1. orthorhombic LaY2RhPd2Sn3(010) surface [Amm2], 12.9 Å film: DFT-PBEsol D(E) averaged from about 0.2 eV below to about 0.2 eV above E_F 0.541 states/eV per atom
2. monoclinic Be6Hg2MgZn3Te12 [Cm]: MACE-MPA-0 (machine-learned potential) heat of formation -0.3 eV per atom